CsB3H8 (space group Cmcm), neutral B vacancy (3-fold site), 72-atom cell, from the pure elements
functional: HSE06
remark: doubtful: it includes the strain energy of another functional's geometry
E_f: 2.74 eV

Sc2Ni3Si (space group P63/mmc), neutral v_Sc, 36-atom supercell, referenced to the pure elements
functional: MACE-MPA-0 (machine-learned potential)
E_f: 1.76 eV

MnCo4In (space group F-43m), neutral Co_Mn, 24-atom supercell, referenced to the pure elements
functional: r2SCAN+rVV10
E_f: 1.12 eV

HfRhPdSn (space group F-43m), neutral Sn-on-Rh antisite, 32-atom cell, from the pure elements
functional: PBEsol
E_f: 2.51 eV